Calculated properties

SiMe3F adsorbed on α-quartz SiO2(0001) with 9.7 geminal silanols per nm², coverage 0.70 per nm², intact by r2SCAN+rVV10 => closest nonbonded contact between adsorbate F and surface Si 3.10 angstrom, largest change in silicon-fluorine bond length on adsorption 0.015 angstrom